Within rev-vdW-DF2, the band of the O-H stretch of weakly hydrogen-bonded OH bonded to Ga (one mode per cell) at the reacting site before the step O-H* + O-SiH2(NHtBu)* → (O)2SiH2* + tBuNH2 (earlier: SiH2(NHtBu)2 binds at O-H and loses NHtBu as tBuNH2) on amorphous InGaZnO4 surface with 6.9 OH groups per nm² (slab model with a cell area of 1.2 nm²) (remark: not checked against measurements; one small patch, and a learned potential made the glass) is found to have an infrared intensity (per cell, field normal to the surface) of 17 km/mol. The band of the O-H stretch of hydrogen-bonded OH bonded to two Hf (one mode per cell) at the reacting site after the step O-H* + SiMe3(NMe2) → O-SiMe3* + HNMe2 on amorphous HfO2 surface with 6.7 OH groups per nm² (slab model with a cell area of 1.2 nm²) was studied in DFT-PBEsol (remark: not checked against measurements; one small patch, and a learned potential made the glass; the product may have lower forms), where its infrared intensity (per cell, field normal to the surface) equals 9.8 km/mol.